r²SCAN+rVV10 predicts that a S_{i}^{×} center in 1T-niobium disulfide [P-3m1] (27-atom simulation cell, +1% equibiaxial strain parallel to (0001)) has a density of states within about 0.4 eV of the Fermi level of 0.348 states/eV per atom.
PBEsol gives the (100) surface of MgIn3 [I4/mmm] (11.5 Å film) a density of states within about 0.2 eV of the Fermi level of 0.403 states/eV per atom.
PBE+D3(BJ) gives a Te_{i}^{×} center in Cd2Sb2Te5 [P-3m1] (36 atoms per supercell, pure elements as reference) a formation energy of 2.37 eV.
PBEsol gives a (10-10)-oriented NiAs-type vanadium phosphide surface (slab thickness = 10.7 Å) a density of states within about 0.2 eV of the Fermi level of 0.862 states/eV per atom.
r2SCAN predicts that a Cu_{Ni} center in NiCo3Si4 [R3] (1 of 4 replaced) has a density of states within about 0.4 eV of the Fermi level of 0.346 states/eV per atom.
HSE06 gives a (11-20)-oriented HgCdSSe surface [R3m] (slab thickness = 6.5 Å) an electron affinity of 4.26 eV.
PET-MAD-S 1.6+D3(BJ) (machine-learned potential) gives a V_{Se}^{×} center in ordered ZnS0.5Se0.5 [R3m] (28 atoms per supercell, pure elements as reference) a formation energy of 3.51 eV.
rev-vdW-DF2 predicts that a nanosheet of ordered Sn0.5Ge0.5Se [P21/m] (1-layer) (remark: doubtful) has an electron affinity of 3.45 eV.
PET-OMat-S (machine-learned potential) predicts that a (010)-oriented ZrHf4C2N3 surface [Imm2] (slab thickness = 4.6 Å) has a surface energy of 1.41 J/m2.
PBE gives a neutral S-on-Pb antisite (next to 3 S and 3 Se) in Pb2SnS2Se [P3m1] (24-atom cell, from the pure elements) a formation energy of 2.24 eV.
LDA predicts that a (11-20)-oriented NbSiC2 surface [P63mc] (slab thickness = 8.0 Å) has a density of states within about 0.2 eV of the Fermi level of 0.434 states/eV per atom.
PBEsol gives a (100)-oriented zirconia surface [P42/nmc] (slab thickness = 3.6 Å) a surface energy of 0.95 J/m2. In experiments on ZrO2 (tetragonal, P42/nmc), the mean surface energy is 0.9 J/m² (powder, nanostructure, surface enthalpy, nanocrystalline, area from XRD crystallite size, oxide melt solution calorimetry).